DFT results

GeMo31O47N (P1, #1)
functional: r2SCAN+U
formation energy ΔE_cp relative to the most competing phases: 14 meV/atom